At the r2SCAN+SOC level, Ni5Pt2Sb (Fmmm, No. 69) shows a magnetic anisotropy energy density of 7.84 MJ/m³, a magnetic anisotropy ΔE of 1.0 meV per magnetic atom, an anisotropy field of 58 T, a magnetic hardness parameter κ of 9.30 and a theoretical limit of the magnetic energy product (BH)_max of 23 kJ/m³. According to r2SCAN+SOC, CoPd2 (C2/m, No. 12) has a magnetic anisotropy energy density of 0.34 MJ/m³, a magnetic anisotropy ΔE of 0.087 meV per magnetic atom, an anisotropy field of 1.1 T, a magnetic hardness parameter κ of 0.85 and a theoretical limit of the magnetic energy product (BH)_max of 118 kJ/m³.